First-principles data

rutile TiO2 (P42/mnm), Ga on Ti's site next to a vacancy of O, charge +2, spin 1/2, about C1 symmetry, nucleus: Ga with 5 O at 1.84 to 2.02 Å, part of the defect, 2.02 Å from the atom with the most spin | DFT-HSE06 | quadrupole coupling eQVzz/h of ⁶⁹Ga 27.7 MHz | field-gradient asymmetry η 0.65 | net spin on the atom (in its Voronoi cell) -0.009 electrons | net s spin on the atom (in its PAW sphere) -0.004 electrons | net p spin on the atom (in its PAW sphere) -0.007 electrons | net d spin on the atom (in its PAW sphere) -0.001 electrons